Simulation summary

formula & theory & remark & result \\
\hline
rhombohedral Al$_{4}$C$_{3}$(0001)/monoclinic ScAl$_{3}$N$_{4}$(010) [wurtzite (11-20)] stack & r2SCAN+rVV10 & - & work of separation (WoS) 1.51 J m⁻²; closest atomic contact across the interface 1.90 Å; potential step due to the interface dipole -0.11 eV \\
1T'-MoTe$_{2}$(001)/CsCl-type NdCd(111) stack & r2SCAN+rVV10 & - & work of separation (WoS) 1.28 J m⁻²; closest atomic contact across the interface 2.97 Å; contact potential 2.25 eV \\
Pt(001)/Ga$_{2}$O$_{3}$(01$\bar{1}$2) (corundum structure) interface & r2SCAN+rVV10 & this method failed a lab check: a work of adhesion's change between two substrates & interfacial cleavage energy 1.69 J m⁻²; W$_{adh}$ (upper limit 2 × metal surface energy) 1.69 J m⁻²; contact angle (CA) 109 degrees \\
cubic VN(100)/tetragonal Ti$_{5}$Si$_{4}$(001) stack & r2SCAN+rVV10 & - & work of separation (WoS) 3.01 J m⁻²; closest atomic contact across the interface 1.85 Å; contact potential -0.08 eV \\
B2 HoMg(110)/tetragonal TaO$_{2}$(110) stack & r2SCAN+rVV10 & - & work of separation (WoS) 2.27 J m⁻²; closest atomic contact across the interface 2.04 Å; contact potential 0.30 eV \\
cubic Ti$_{2}$C(111)/hexagonal Hf(0001) stack & r2SCAN+rVV10 & - & work of separation (WoS) 5.22 J m⁻²; closest atomic contact across the interface 2.24 Å; contact potential 0.19 eV \\
rhombohedral Ti$_{2}$O$_{3}$(0001)/rhombohedral KNdTe$_{2}$(10$\bar{1}$4) stack & r2SCAN+rVV10 & this method failed a lab check: work of separation & work of separation (WoS) 1.15 J m⁻² \\
orthorhombic NiSi(011)/orthorhombic ZnSb(001) stack & r2SCAN+rVV10 & this method failed a lab check: work of separation & work of separation (WoS) 1.37 J m⁻² \\
oP$_{10}$-CrB$_{4}$(001)/hexagonal V$_{2}$AlC(0001) stack & r2SCAN+rVV10 & - & work of separation (WoS) 5.70 J m⁻²; closest atomic contact across the interface 2.11 Å; contact potential 0.14 eV \\
tetragonal AlInAs$_{2}$(112) [zincblende (110)]/cubic Bi$_{4}$Si$_{3}$O$_{12}$(110) stack & r2SCAN+rVV10 & - & work of separation (WoS) 0.74 J m⁻²; closest atomic contact across the interface 1.74 Å; potential step due to the interface dipole 0.40 eV \\
P42/nmc HfO2(001) on I4/mmm SnF4(001) & r2SCAN+rVV10 & - & work of separation (WoS) 1.18 J m⁻²; closest atomic contact across the interface 2.02 Å; potential step due to the interface dipole -1.77 eV \\
Ni(001)/B$_{2}$O$_{3}$(01$\bar{1}$1) (trigonal boria structure) interface & r2SCAN+rVV10 & this method failed a lab check: a work of adhesion's change between two substrates & interfacial cleavage energy 0.61 J m⁻²; W$_{adh}$ (upper limit 2 × metal surface energy) 0.61 J m⁻²; contact angle (CA) 142 degrees \\
P42/mnm CoGa3(100) on Pa-3 PdSb2(110) & r2SCAN+rVV10 & - & work of separation (WoS) 2.04 J m⁻²; closest atomic contact across the interface 2.43 Å; contact potential 0.06 eV \\
monoclinic TaSb$_{2}$(001)/hexagonal SrAs(10$\bar{1}$0) stack & r2SCAN+rVV10 & this method failed a lab check: work of separation & work of separation (WoS) 1.73 J m⁻² \\
orthorhombic TiSi(110)/cubic YPd$_{3}$(110) stack & r2SCAN+rVV10 & - & work of separation (WoS) 3.73 J m⁻²; closest atomic contact across the interface 2.25 Å; contact potential -0.15 eV \\
hexagonal WSe$_{2}$(0001)/tetragonal Cu$_{2}$ZnGeSe$_{4}$(001) stack & r2SCAN+rVV10 & - & work of separation (WoS) 0.36 J m⁻²; closest atomic contact across the interface 2.52 Å; potential step due to the interface dipole -0.45 eV \\
Ag(111)/NiSi(011) (MnP structure) interface & r2SCAN+rVV10 & - & interfacial cleavage energy 2.21 J m⁻²; W$_{adh}$ (upper limit 2 × metal surface energy) 2.21 J m⁻²; contact angle (CA) 39 degrees; separation between the metal and substrate slabs 1.95 Å \\
orthorhombic Si$_{2}$CN$_{4}$(100)/hexagonal CdSe(11$\bar{2}$0) stack & r2SCAN+rVV10 & - & work of separation (WoS) 0.57 J m⁻²; closest atomic contact across the interface 2.23 Å; potential step due to the interface dipole 0.30 eV \\
orthorhombic CsS(011)/tetragonal SrHBr(001) stack & r2SCAN+rVV10 & - & work of separation (WoS) 0.15 J m⁻²; closest atomic contact across the interface 3.72 Å; potential step due to the interface dipole -0.08 eV \\
cubic CdS(110)/tetragonal ScVO$_{4}$(101) stack & r2SCAN+rVV10 & - & work of separation (WoS) 0.52 J m⁻²; closest atomic contact across the interface 2.31 Å; potential step due to the interface dipole 1.06 eV \\
R3m InSe(0001) on P61 In2Se3(10-10) & r2SCAN+rVV10 & - & work of separation (WoS) 0.17 J m⁻²; closest atomic contact across the interface 3.62 Å; potential step due to the interface dipole -0.12 eV \\
cubic MgSe$_{2}$(100)/tetragonal Bi$_{2}$O$_{2}$Se(101) stack & r2SCAN+rVV10 & - & work of separation (WoS) 0.30 J m⁻²; closest atomic contact across the interface 3.16 Å; potential step due to the interface dipole 0.07 eV \\
Fe(110)/Sr-terminated SrSnO$_{3}$(010) (orthorhombic perovskite structure) interface & r2SCAN+rVV10 & this method failed a lab check: a work of adhesion's change between two substrates & interfacial cleavage energy 1.24 J m⁻²; W$_{adh}$ (upper limit 2 × metal surface energy) 1.24 J m⁻²; contact angle (CA) 124 degrees \\
pyrochlore Bi$_{2}$Ir$_{2}$O$_{7}$(100)/X$_{1}$-La$_{2}$SiO$_{5}$(100) stack & r2SCAN+rVV10 & this method failed a lab check: work of separation & work of separation (WoS) 1.32 J m⁻² \\